Within r2SCAN, rhombohedral Zn2Au4MgBa [R-3m, #166] is found to have a shear modulus of 19.6 GPa, a Young's modulus of 53.3 GPa, a Poisson ratio of 0.36, a density of 10.7 g/cm³, a hydrostatic bulk modulus of 60.6 GPa and a universal anisotropy index of 2.3.
Within r2SCAN, tetragonal Ag5YCa4 [P4/mmm, #123] is found to have a reflectance (450 nm) of 48 %, a reflectance (550 nm) of 60 %, a reflectance (633 nm) of 62 % and a reflectance (650 nm) of 61 %.
Within r2SCAN, tetragonal InCo3Sc4 [P4/mmm, #123] is found to have an interband ε2 (3 eV) of 17 and an interband ε2 (5 eV) of 9.4.
Within r2SCAN, monoclinic AlAu6Y [C2/m, #12] is found to have an elastic constant (C11) of 183 GPa, an elastic constant (C12) of 113 GPa, an elastic constant (C13) of 96.3 GPa, an elastic constant (C22) of 144 GPa, an elastic constant (C23) of 113 GPa and an elastic constant (C33) of 147 GPa.